## Mg3ZrCu8 (space group #156), Zn on the Cu site (site 1 of 4), 1 of 24 replaced
LDA results
remark: doubtful: it includes the strain energy of another functional's geometry
energy of substitution: -0.3 eV